One CO2 molecule in non-crystalline SiO2 of normal mass density from a bond-switching simulation (static, min.-energy site, 1 cell, d(center–nearest atom) = 2.85 Å in pristine glass, min. contact d(C···O) = 2.87 Å) was studied in r2SCAN+rVV10 (remark: the glass is a bond-switching model), where its Bader charge of the molecule equals -0.02 e, its longest bond length in the molecule equals 1.170 Å, its largest displacement of an atom of the glass equals 0.08 Å and its strain energy of the glass equals 0.01 eV.
An In atom (bonded to 6 O at 2.14 to 2.34 Å) in amorphous InGaZnO4 of low density (5.53 g/cm³) (defect-free, quenched sample 1) was studied in HSE06 on r2SCAN geometries (remark: such values missed their lab check, which had only other elements; a learned potential made the glass), where its quadrupole coupling C_Q of ¹¹⁵In equals -163 MHz.
AsH3 on chlorine-terminated monoclinic HfO2(-111) with terminal and bridging Cl densities of 2.3 and 6.9 per nm² (coverage 0.76 × 10¹⁴ cm⁻², molecular state) was studied in ωB97M-V//r2SCAN+rVV10 (remark: not checked against measurements), where its adsorption energy (negative if bound) equals -0.27 eV.